{"compound": "C14H11NO2S", "space_group": "P-1", "method": "r2SCAN+rVV10", "mean C Bader volume [Å3]": 10.6, "mean H Bader volume [Å3]": 6.2, "mean O Bader volume [Å3]": 19.4, "mean N Bader volume [Å3]": 13.5, "mean S Bader volume [Å3]": 6.0}
{"compound": "AgI", "space_group": "P6_3mc, #186", "method": "r2SCAN+rVV10", "E_f [eV per atom]": -0.27, "experiment": "AgI (iodargyrite, P63mc): formation enthalpy -61.84 kJ/mol (298 K)"}
{"compound": "Cs2HHgO", "space_group": "P2_1/m, #11", "method": "r2SCAN+rVV10", "L* (CIELAB colour)": 50, "CIE a*": 13, "b* (CIELAB color)": 44, "CIELAB chroma": 46}
{"compound": "Rb3H2(BH4)", "space_group": "Cmc21", "method": "r2SCAN", "E_f [eV per atom]": -0.35}
{"compound": "Co3Ni12Rh", "space_group": "P4/mmm, #123", "method": "r2SCAN", "E_f [eV per atom]": 0.01}
{"compound": "K4Zn3PdF12", "space_group": "Im-3m", "method": "r2SCAN", "E_above_hull [meV/atom]": 13, "crystal binding energy relative to isolated atoms [eV per atom]": 3.77, "ρ [g cm⁻³]": 4.12}
{"compound": "CuMo3O10·H2O", "space_group": "Pnma, #62", "method": "r2SCAN", "E_f [eV per atom]": -1.71}
{"compound": "SrMnAsO6", "space_group": "P312", "method": "r2SCAN+U", "principal EFG component V_zz at the Sr site [×10²¹ V/m²]": -7.58, "η_Q(Sr)": 0.00, "unsigned quadrupole coupling constant (QCC) of Sr [MHz]": 55.9, "highest nuclear quadrupole resonance frequency of strontium [MHz]": 9.32, "principal EFG component V_zz at the Mn site [×10²¹ V/m²]": -1.47, "η_Q(Mn)": 0.00}
{"compound": "GePS2Y4", "space_group": "P2/m, #10", "method": "r2SCAN", "average volume per atom [A^3/atom]": 22.9}
{"compound": "BiFe2Y5", "space_group": "I4/mcm, #140", "method": "r2SCAN", "distance between nearest iron atoms [Å]": 2.45, "minimum Y–Fe interatomic distance [Å]": 2.95, "minimum Y–Bi interatomic distance [Å]": 3.29}
{"compound": "AuCa2Pd", "space_group": "Fm-3m, #225", "system": "Mössbauer hyperfine parameters of 197Au", "method": "r2SCAN", "nuclear quadrupole splitting of Au [mm/s]": 0.00}
{"compound": "Mn6Co5Rh", "space_group": "Immm", "method": "r2SCAN", "E_f [eV per atom]": -0.15}
{"compound": "AgCl6LiTe", "space_group": "P-31c, #163", "method": "r2SCAN+rVV10", "mean Li Bader volume [Å3]": 3.6, "mean Ag Bader volume [Å3]": 19.1, "mean Te Bader volume [Å3]": 17.3, "mean Cl Bader volume [Å3]": 28.9}
{"compound": "La3Pd2Rh", "space_group": "Cmmm, #65", "method": "r2SCAN", "ħω_p (intraband, unscreened) [eV]": 4.43, "lowest of the three principal unscreened plasma energies [eV]": 4.24, "lowest plasmon frequency [eV]": 10.83, "solar absorptivity of the opaque material [%]": 45, "visible light transmission (VLT) through a 10 nm film [%]": 22, "hyperbolic bandwidth [eV]": 0.00}
{"compound": "CaLaNiO4", "space_group": "I4mm, #107", "method": "HSE06", "largest absolute integrated magnetization in any Ni atomic sphere [μB]": 1.14}
{"compound": "Hf2NbPd9", "space_group": "P4/mmm, #123", "method": "r2SCAN", "net magnetic moment μ [μ_B/atom]": 0.10}